First-principles data

PBEsol gives CrIr$_{3}$ (space group Pm$\bar{3}$m, #221) a lattice constant a of 3.775 Å, a density of 19.40 g/cm³, a mean distance to the nearest neighbour of 2.670 Å, a shortest distance from Cr to its first shell of neighbours of 2.670 Å and a longest distance from Cr to its first shell of neighbours of 2.670 Å. As measured, it has a = 3.801 Å (α', ordered Cu3Au type). GAM gives In$_{3}$Ga$_{4}$Sb$_{3}$As$_{4}$ (space group R3m, #160) (under an applied pressure of 3 GPa) a volume of 29 Å³/atom.